DFT results

Q: What does HSE give for a pair made of S on the As site and N on the As site in zincblende GaAs (F-43m) (charge 0, spin 1/2, about Cs symmetry) (remark: this charge is never the stable one; probably depends on the cell's size)?
A: The total net spin on arsenic atoms is 0.31 electrons, the total net spin on gallium atoms is 0.54 electrons, the total net spin on nitrogen atoms is 0.09 electrons and the total net spin on sulfur atoms is 0.05 electrons.